Cd₅S₂SeTe₂ [I-4m2, tetragonal] by Stillinger-Weber (force field) => softest optical mode frequency at q = 0 (negative if unstable) 50.23 1/cm
AuPbAsO4 [P-1] by MACE-MPA-0 (machine-learned potential) (remark: doubtful: it relaxed to a cell whose proportions differ from the given one's by over 8%) => G_Hill 12.29 GPa, VRH-averaged elastic modulus E 31.85 GPa, isotropic Poisson ratio (VRH) 0.296, speed of sound (longitudinal, polycrystalline) 2.458 km/s, polycrystalline shear wave velocity 1.322 km/s, Debye temperature ΘD from the average sound velocity 166.7 K